r2SCAN predicts that LaCd intermetallic (R-3m, no. 166) has a density of states within about 0.4 eV of the Fermi level of 1.062 states/eV per atom.
PBEsol predicts that Ti2MoGa (P4/mmm) has a density of states within about 0.2 eV of the Fermi level of 0.651 states/eV per atom, a mean Fermi velocity of 3.598 10⁵ m/s, a shear modulus (Hill average) of 62.06 GPa, a Young's modulus (Hill average) of 164.2 GPa, an elastic constant C11 of 249.5 GPa and an elastic constant C12 of 119.3 GPa.
PET-MAD-S 1.6 (machine-learned potential) predicts that Be₃Cd₅S₈ (beryllium cadmium sulfide) (R3m, no. 160) has a bulk modulus of 66 GPa.
LAK predicts that Rh₃CuAl₄ intermetallic (P4/mmm, no. 123) has a density of states within about 0.2 eV of the Fermi level of 0.213 states/eV per atom.
MS2 gives AgPbSeF (P4/nmm, no. 129) (remark: doubtful: it includes the strain energy of another functional's geometry) an energy of formation of -0.95 eV/atom.
PBEsol predicts that Na2MnSnS4 (I-4) (+3% biaxial strain in the (001) plane, other dimensions held) (remark: doubtful: it relaxed to a cell whose proportions differ from the given one's by over 8%) has a net moment of 0.00 μB/atom.
HSE12 gives MgCN2 (R-3m) (+2.25% biaxial strain in the (0001) plane) a computed smallest direct gap of 6.077 eV.
r²SCAN+rVV10 predicts that ZnVF6 (P312) (on the lattice of ZnNbF6) has a largest spin moment on one atom of 0.858 μB.